r²SCAN run on Ca10(PO4)6S (P-3, #147) finished: calculated minimum direct band gap = 4.36 eV
r²SCAN run on SrYCu2 (P4/mmm) finished: unscreened plasma energy of the conduction electrons = 4.66 eV, lowest principal unscreened plasma frequency = 4.02 eV, energy of the lowest plasmon mode = 11.22 eV, solar absorptance of an opaque sample = 42 %, T_vis of a 10 nm film = 46 %, spectral width of the hyperbolic regime = 0.00 eV
r²SCAN+rVV10 shifted to the HSE06 gap run on C7H10BrNO4S (P-1, #2) finished: optical absorption edge at 1 μm⁻¹ (direct transitions only) = 5.21 eV, calculated optical absorption onset relative to E_g = 0.24 eV, optical absorption edge at 10 μm⁻¹ (direct transitions only) = 5.25 eV, α at 589 nm (direct transitions only) = 0.00 per μm, ideal solar conversion efficiency of a 0.5 micron thick PV cell without phonon-assisted absorption = 0.0 %
r²SCAN run on KNaCmF6 (P-3, #147) finished: m_e* in the ab plane = 9.1 mₑ, effective electron mass in the c direction = 11 mₑ
HSE run on Mn2Te2S (R-3m, #166) finished: calculated E_g = 0.00 eV
r²SCAN+rVV10 run on C14H18O2 (P-1, #2) finished: ΔE_f = -0.16 eV/atom
r²SCAN+U run on Cs2CrIF6 (I4/mmm, #139) finished: mean net atomic charge of Cs from Bader analysis = 0.92 e, mean net atomic charge of Cr from Bader analysis = 2.05 e, mean net atomic charge of I from Bader analysis = 0.71 e, mean net atomic charge of F from Bader analysis = -0.77 e
r²SCAN run on TiAg4 (I4/m) finished: zz component of the Ti electric-field-gradient tensor in its principal axis system = -0.12 ×10²¹ V/m², EFG asymmetry (Ti) = 0.00, Ti quadrupolar coupling constant C_Q (absolute value) = 0.726 MHz, highest NQR transition frequency for Ti = 0.156 MHz, zz component of the Ag electric-field-gradient tensor in its principal axis system = -3.00 ×10²¹ V/m², EFG asymmetry (Ag) = 0.12
r²SCAN+rVV10 run on InPS4 (P2_1/c, #14) finished: E_hull = 24 meV atom⁻¹, cohesive energy (E_coh) = 3.55 eV/atom, mass density = 3.12 g/cm³; vs measured: InPS4 (tetragonal, I-4): density 3.16 g/cm³
r²SCAN+rVV10 run on In2HfF6 (P-3m1, #164) finished: number of electrons in occupied 2p states per F atom = 5.5, occupied F 2p band centre relative to the VBM = -6.20 eV
r²SCAN+rVV10 run on KY2CuBr8 (P-1, #2) finished: CBM effective mass = 1.50 mₑ
r²SCAN run on V6P2N (C2/m, #12) (remark: metallic, and in good metals electrons carry most of the heat) finished: ratio of bulk modulus to shear modulus = 1.89, longitudinal speed of sound = 8.04 km s⁻¹, transverse wave speed c_T = 4.48 km s⁻¹, v_m = 4.99 km s⁻¹, Debye characteristic temperature = 652 K, κ_min = 1.8 W/(m K)
r²SCAN shifted to the HSE06 gap run on Sr5ZrTi4O15 (R-3m, #166) finished: zero-frequency electronic refractive index = 2.17, ion-clamped dielectric constant = 4.70, real refractive index (589 nm) = 2.24, double refraction at long wavelengths = 0.001, Δn at 589 nm = 0.000, Abbe number = 21
r²SCAN run on InNb(PO4)2 (C2/m, #12) finished: shortest P–O bond length = 1.48 angstrom, shortest Nb–O bond length = 1.94 angstrom, shortest In–O bond length = 2.87 angstrom
r²SCAN+U run on ushkovite (MgFe2(PO4)2(OH)2·8H2O) finished: average QTAIM atomic volume of Mg = 4.6 Å^3, average QTAIM atomic volume of Fe = 7.6 Å^3, average QTAIM atomic volume of H = 1.8 Å^3, average QTAIM atomic volume of P = 2.8 Å^3, average QTAIM atomic volume of O = 16.1 Å^3
r²SCAN+rVV10 shifted to the HSE06 gap run on C4H8N4O2 (P-1, #2) finished: zero-frequency electronic refractive index = 1.73, ion-clamped dielectric constant = 3.00, real refractive index (589 nm) = 1.77, double refraction at long wavelengths = 0.431, Δn at 589 nm = 0.483, Abbe number = 25